DFT results

compound & space group & functional & result \\
\hline
hexagonal Cd$_{3}$SeTe$_{2}$ & P6$_{3}$mc & r²SCAN & lattice parameter a 4.537 Å; lattice parameter c 22.26 Å \\
monoclinic La$_{4}$PdPSeS & P2/m & GGA-PBEsol & D(E) averaged from about 0.4 eV below to about 0.4 eV above E$_{F}$ 0.613 states/eV per atom; G$_{Hill}$ 33.47 GPa; isotropic Young's modulus in the Voigt–Reuss–Hill (VRH) scheme 87.68 GPa; Γ-point frequency of the computational cell's topmost phonon branch 265.9 cm-1; mixing energy relative to La$_{4}$PdPS$_{2}$ and La$_{4}$PdPSe$_{2}$ in the P2/m structure 1.271 meV atom⁻¹; ν$_{H}$ 0.310 \\